DFT results

- glassy phosphosilicate network of composition Si32P4O74 with 0.125 P atoms per Si, one NO molecule, bottleneck in one glass cell, saddle-point geometry, ring composition 9 Si + 1 P + 10 O, center-to-nearest-atom distance 1.48 Å in the unperturbed host, shortest contact r(N···O) = 2.53 Å: r2SCAN+rVV10 (remark: the glass is a bond-switching model; the search can miss sites where the gas takes an electron or reacts) harmonic wavenumber of the guest with the glass held still (highest mode) 1990 cm-1, harmonic wavenumber of the guest with the glass held still (2nd highest mode) 250 cm-1, harmonic wavenumber of the guest with the glass held still (3rd highest mode) 240 cm-1, harmonic wavenumber of the guest with the glass held still (4th highest mode) 230 cm-1, harmonic wavenumber of the guest with the glass held still (5th highest mode) 150 cm-1
- formation of SiF(OH)2(CH2CH2CH2NH2) and SiH3(OH) from HF and Si(OH)2(OSiH3)(CH2CH2CH2NH2) in aqueous solution, 1 M in pure H2O, no dissociation, no explicit solvent waters: PBE0-D3(BJ)/SMD//B3LYP-D4 (remark: checked against only a few measurements; the continuum hydrates HF too weakly) Gibbs energy of reaction at 25 °C -24.4 kJ/mol
- Ti2AlN (space group No. 194), ruthenium-on-aluminum substitution (Ru_Al): DFT (r2SCAN) Bader charge of Ru -2.31 e, magnetic moment of Ru 0.0 μB, relaxation volume -1.9 Å³, shortest Ru-Ti distance 2.80 Å, shortest Ru-Al distance 2.88 Å
- clean Si(001)-2×1, with one P atom just under the site, reaction PH3(g) → PH2* + H* (dissociative adsorption) at the two atoms of one dimer (bare Si and bare Si), 2.36 nm² cell: r2SCAN+rVV10 (remark: the adsorbed state is at another site) zero-point correction to the activation barrier (from the adsorbed state) -0.08 eV, zero-point correction to the adsorption energy before reaction 0.09 eV
- amorphous InGaZnO4 (cooled at 3 K/ps), O atom (bonded to 2 In and 1 Ga; to 2 In and 2 Ga without the defect; 2.38 Å from the defect) at an O vacancy (charge +2; the missing O was bonded to 2 In, 1 Ga and 1 Zn; nearest metals Zn at 2.0 Å, In at 2.4 Å, Ga at 2.6 Å, In at 2.8 Å and Zn at 3.2 Å): DFT (r2SCAN) (remark: such values missed their lab check; a learned potential made the glass; the sign means little, as η is near 1) quadrupole coupling C_Q of ¹⁷O 3.86 MHz, field-gradient asymmetry η 0.97
- gas-phase reaction cyclo[C(CH3)CH2CH2CH2CH2CH] → cyclo[C(CH3)CHCH2CH2CHCH] + H2: r2SCAN+rVV10//PBE0-D3(BJ) (remark: the same calculation in ωB97M-V missed its lab check on main-group barriers) activation enthalpy at 298 K (one step) 235.5 kJ/mol
- amorphous InGaZnO_x (In/Ga/Zn molar ratio 3/2/1), O atom (bonded to 2 In and 2 Ga; 3.98 Å from the defect) at an O vacancy holding one H (charge -1; as H on metal; the missing O was bonded to 3 In and 1 Ga; nearest metals Ga at 1.6 Å, In at 1.7 Å, In at 2.3 Å, In at 2.5 Å and Ga at 3.7 Å): HSE06 on r2SCAN geometries (remark: such values missed their lab check; a learned potential made the glass; it may ionize in a larger cell; metals trap two of the electrons, and in HSE06 such forms are almost never as stable as charge +1) quadrupole coupling C_Q of ¹⁷O 2.82 MHz
- the reaction CH3* → CH2* + H* on Sc/Si-terminated ScSi(010) (axes c < a < b): harmonic transition-state theory on optB88-vdW//rev-vdW-DF2 (remark: the same calculation in rev-vdW-DF2 missed its lab check on barriers; the program warned about an electronic state) log10 of the forward rate constant in s⁻¹ (200 °C) -3.1, log10 of the forward rate constant in s⁻¹ (300 °C) -0.4, log10 of the forward rate constant in s⁻¹ (400 °C) 1.6, log10 of the backward rate constant in s⁻¹ (300 °C, per site at unit coverages) 4.3
- tetragonal ZrO2:Gd,Nb (P42/nmc, 3.12% Gd and 3.12% Nb relative to all cations), cell and ions relaxed to zero stress, single Zr30GdNbO64 SQS cell: r2SCAN+rVV10 density 6.166 g/cm³, effective polar phonon frequency 210 cm-1
- polar o-Hf0.25Zr0.75O2 with 3.12% of the cations replaced by Sr and 1.56% of the O sites left vacant as compensation, cell and ions relaxed to zero stress, single Zr24Hf7SrO63 SQS cell: r2SCAN+rVV10 mean Bader charge of Sr 1.59 e, mean Bader charge of Zr 2.68 e, mean Bader charge of Hf 2.73 e, mean Bader charge of O -1.35 e
- SiC (carborundum) (space group No. 216), slip by 1/2[1-10] on (111), shuffle set, n = 2×10²⁰ cm⁻³: LDA on r2SCAN geometries (remark: not checked against measurements) unstable stacking fault energy (also relaxed sideways) 3451 mJ/m²
- hydroxylated wz-ZnO(0001) (5.6 μ-OH nm⁻²), surface Zn atom (bonded to 5 O; 1.1 Å below the adsorbate-free surface's top heavy atom; one of 2 alike) beside intact adsorbed aniline, adsorption density 0.92 nm⁻²: r2SCAN on r2SCAN+rVV10 geometries (remark: the slab has an unscreened polarization field; a bond of the surface opens) Bader charge of Zn (ground state) 1.32 e, Bader charge of Zn (with the core hole, counting its charge) 1.91 e